Calculated properties

C at the asymmetric 35.4° grain boundary (1 -4 1)/(-11 -4 5) (Σ27) in L12 Al3Sc, lowest arrangement found, 1.88 solute atoms per nm² / LAK + Landauer transport (remark: the same calculation in r2SCAN missed its lab check on pure metals' clean boundaries) / solute-induced increase in specific grain boundary resistance 0.204 fΩ m² / specific resistance (resistance × area) 1.99 fΩ m² / mean reflection coefficient for electrons arriving from the (1 $\bar{4}$ 1) grain 53.6 % / mean reflection coefficient for electrons arriving from the ($\bar{1}$1 $\bar{4}$ 5) grain 52.5 % / Landauer G/A 0.2672 ×10¹⁵ S/m²
gaseous 1-dimethylamino-2-methyl-2-propanol (Hdmamp), N atom (bonded to 3 C), isolated molecule / HSE06 ΔSCF on r2SCAN+rVV10 geometries / N 1s binding energy (referenced to the vacuum level, calibrated to one measured line) 404.84 eV / N 1s BE shift from N with 3 bonded H neighbors in NH$_{3}$ vapor -0.68 eV
gaseous VO(NH2), name: amidooxovanadium / binary-encounter-Bethe (BEB) theory on Hartree-Fock orbitals with an ωB97M-V threshold (remark: not checked against measurements; its ionization threshold is unsure; Hartree-Fock's electronic state may differ from DFT's) / Maxwellian EII rate coefficient at kT_e = 2 eV 2.8e-16 m³/s / Maxwellian EII rate coefficient at kT_e = 3 eV 1.9e-15 m³/s / Maxwellian EII rate coefficient at kT_e = 5 eV 1.1e-14 m³/s / Maxwellian EII rate coefficient at kT_e = 10 eV 5.4e-14 m³/s
oxygen vacancy (V_O) in amorphous indium zinc oxide with In:Zn = 2:1, 168-atom sample no. 8 / HISS + transition-state theory with r2SCAN prefactors (remark: a learned potential made the glass; not checked against measurements; the highest saddle's energy is only estimated; corrected for the glass's own relaxation) / E$_{a}$(D) of the defect (q = +2, 100–400 °C) 1.38 eV / log10 of the pre-exponential factor of the diffusion coefficient in cm²/s, q = +2, from 100 to 400 °C -0.9
clean Ru(0001), (1-ethyl-1,4-cyclohexadiene)(ethylbenzene)ruthenium adsorbed on a full inhibitor layer of pyridine (bound by pyridine → pyridine*; 2.5 per nm²), 1.57 nm² cell / transition-state theory on rev-vdW-DF2//r2SCAN+rVV10 (remark: not checked against measurements; with estimated vibrations) / Arrhenius activation energy for molecular desorption (250 °C) 0.79 eV / log10(k$_{des}$/s⁻¹) for molecular desorption at 150 °C 9.6 / log10(k$_{des}$/s⁻¹) for molecular desorption at 250 °C 11.4 / log10(k$_{des}$/s⁻¹) for molecular desorption at 350 °C 12.6
[CdF$_{2}$(H$_{2}$O)$_{4}$] species in an aqueous medium, distorted octahedral, singlet / B3LYP-D4/C-PCM with no outer waters / shortest Cd–F bond length 2.138 angstrom / greatest distance from Cd to a bonded F atom 2.197 angstrom / distance from Cd to the nearest coordinated water oxygen 2.369 angstrom / Cd–H2O bond length (max) 2.550 angstrom
gas-phase ligand-exchange reaction MoO$_{2}$F$_{2}$ + Zn(C$_{2}$H$_{5}$)$_{2}$ → MoO$_{2}$(C$_{2}$H$_{5}$)F + Zn(C$_{2}$H$_{5}$)F / CCSD(T)//ωB97X-D3(BJ) (remark: not checked against measurements) / enthalpy change of the reaction at 298 K -0.7 kJ mol⁻¹
wurtzite AlN with Ca on 16.7% of the cation sites and Ge on 16.7% of the cation sites, stress-free, one quasi-random Al32Ca8Ge8N48 cell / r2SCAN (remark: the same calculation in r2SCAN+rVV10 missed its lab check) / thickness-mode electromechanical coupling coefficient kt² 4.1 %
sublimation 1/2 Ti2(C3H9NSi)2(C5H4Me)2Cl2(s) → TiC9ClH16NSi(g) (C3H9NSi has SMILES C[Si](C)(C)[N-2]), molecular crystal, space group P-421c, 4 formula units per primitive cell / PBE0-D4//rev-vdW-DF2 (remark: the same calculation in rev-vdW-DF2 missed its lab check on differences between like compounds) / static sublimation energy without vibrational contributions 265.3 kJ mol⁻¹ / latent heat of sublimation at 298 K, estimated by subtracting 2RT from the static energy 260.3 kJ mol⁻¹
monoclinic ordered Hf$_{0.5}$Zr$_{0.5}$O$_{2}$ (P2$_{1}$, monoclinic), B substitutional on O ($\mathrm{B_{O}}$), an ordered alloy, on the 2a site with 2 Zr + 1 Hf + 1 O neighbours at a mean 2.21 Å / DD-RSH-CAM (remark: a charge may not be stable) / ε(+3/+2) − E$_{v}$ 4.50 eV / E$_{c}$ − ε(+3/+2) 2.24 eV / ε(+2/+1) − E$_{v}$ 4.53 eV / E$_{c}$ − ε(+2/+1) 2.21 eV
the gas-phase dissociation MgCl(NH2)⁻ → Mg(NH2)⁻ + Cl / ωB97M-V//ωB97X-D3(BJ) (remark: not checked against measurements) / energy of dissociation at 0 K 4.34 eV
bare TiN(100) slab, reaction Ru(dmbd)(CO)3 → Ru(dmbd)(CO)2* + CO* (Ru(dmbd)(CO)3 = tricarbonyl(2,3-dimethylbutadiene)ruthenium) at a full inhibitor layer of butanal (bound by butanal → C4H7O* + ½ H2; 5.6 per nm²), less one molecule per cell,, 1.78 nm² cell, gas at 10 Pa / transition-state theory on r2SCAN+rVV10 (remark: not checked against measurements; a higher saddle may lie on the way; a spectator ligand has slipped on or left its metal; a structure isn't fully relaxed; from a constrained structure, not a true saddle; its electronic state is in doubt; the product can fall back, so it assumes a further step that takes 1 s; with estimated vibrations) / log10 of the net rate per site in s⁻¹ at 150 °C, ignoring competing reactions -30.2 / log10 of the net rate per site in s⁻¹ at 250 °C, ignoring competing reactions -27.5 / log10 of the net rate per site in s⁻¹ at 350 °C, ignoring competing reactions -25.7
(In, Ta):ZrO$_{2}$, antipolar orthorhombic Pbca, In/(all cations) = 12.5%, Ta/(all cations) = 12.5%, stress-free, one quasi-random Zr24In4Ta4O64 cell / LDA (remark: not checked against measurements) / energy referenced to the polar Pca21 structure -13.3 meV per formula unit
orthorhombic AuLa$_{2}$ (Pnma, orthorhombic), r2SCAN structure, axes b < a < c / PBEsol + Boltzmann transport with a constant mean free path (remark: not checked against measurements) / transverse ordinary magnetoresistance Δρ/ρ$_{0}$ (three-axis mean, B × mean free path = 100 T·nm) 3.0 % / transverse ordinary magnetoresistance Δρ/ρ$_{0}$ (three-axis mean, B × mean free path = 1000 T·nm) 62 % / orbital Δρ/ρ (B ∥ I, three-axis average, Bℓ = 100 T nm) 1.4 % / orbital Δρ/ρ (B ∥ I, three-axis average, Bℓ = 1000 T nm) 20 %
4H-carborundum, Sc substitutional on C ($\mathrm{Sc_{C}}$), on the 2b site with 4 Si neighbours at a mean 1.88 Å / r2SCAN with HSE06 band edges + a polaron self-interaction correction (remark: less sure for a partly filled d or f shell; the host's gap may be too narrow; this method missed its lab check) / ε(+1/0) − E$_{v}$ 2.60 eV / E$_{c}$ − ε(+1/0) 0.54 eV
aqueous conversion of [In(OH)2(H2O)4]⁺ (octahedral, singlet) to [In(OH)2(H2O)5]⁺ (pentagonal bipyramidal, singlet), balanced by liquid water / ωB97M-V/SMD//B3LYP-D4 with 12 explicit outer waters and a learned potential's vibrations (remark: not checked against measurements; unsure by about 10 kJ/mol) / Gibbs energy change under standard-state conditions at 25 °C 23.0 kJ mol⁻¹